{"compound": "amorphous InGaZnO4 slab bearing 6.9 OH per square nanometer of surface", "system": "band of the Al-O stretch of O bonded to Al, Ga and In (mixed with the In-O stretch of O bonded to Al, Ga and In; the lower in wavenumber of 2 such; one mode per cell) at the reacting site after the step O-H* + O-AlMe2* → (O)2AlMe* + CH4 (earlier: AlMe3 monomer binds at O-H and loses Me as CH4), 1.2 nm² cell", "method": "r2SCAN+rVV10", "remark": "one small patch, and a learned potential made the glass; noisy force constants; the product may have lower forms", "axial component of the bond's Cartesian interatomic force constant [eV/Å²]": 9.7, "share of the assigned vibration in the band [%]": 45}